Computed values

formula  space group  theory  result
NiGeF<sub>6</sub>  R-3  r2SCAN+U  mean Bader basin volume V<sub>Bader</sub> of Ni 8.7 Å³; mean Bader basin volume V<sub>Bader</sub> of Ge 5.4 Å³; mean Bader basin volume V<sub>Bader</sub> of F 13.0 Å³
VNiPd4  C2/m  r²SCAN  mean Bader basin volume V<sub>Bader</sub> of V 10.0 Å³; mean Bader basin volume V<sub>Bader</sub> of Ni 11.6 Å³; mean Bader basin volume V<sub>Bader</sub> of Pd 15.7 Å³
Rh<sub>2</sub>Y<sub>5</sub>  C2/c  r²SCAN  mean Bader basin volume V<sub>Bader</sub> of Y 21.5 Å³; mean Bader basin volume V<sub>Bader</sub> of Rh 39.0 Å³
GeMoO4  I41md  r2SCAN+U  mean Bader basin volume V<sub>Bader</sub> of Ge 6.3 Å³; mean Bader basin volume V<sub>Bader</sub> of Mo 10.4 Å³; mean Bader basin volume V<sub>Bader</sub> of O 11.5 Å³
W<sub>3</sub>Ti  P4/mmm  r²SCAN  mean Bader basin volume V<sub>Bader</sub> of Ti 9.5 Å³; mean Bader basin volume V<sub>Bader</sub> of W 17.9 Å³
PtMnTi<sub>2</sub>  P4/mmm  r²SCAN  mean Bader basin volume V<sub>Bader</sub> of Ti 9.6 Å³; mean Bader basin volume V<sub>Bader</sub> of Mn 16.1 Å³; mean Bader basin volume V<sub>Bader</sub> of Pt 21.7 Å³
Ta2W3Mo2  C2/m  r²SCAN  mean Bader basin volume V<sub>Bader</sub> of Ta 14.7 Å³; mean Bader basin volume V<sub>Bader</sub> of W 17.5 Å³; mean Bader basin volume V<sub>Bader</sub> of Mo 16.1 Å³
La2Rh2Ga3  C2/m  r²SCAN  mean Bader basin volume V<sub>Bader</sub> of La 22.7 Å³; mean Bader basin volume V<sub>Bader</sub> of Rh 21.6 Å³; mean Bader basin volume V<sub>Bader</sub> of Ga 18.3 Å³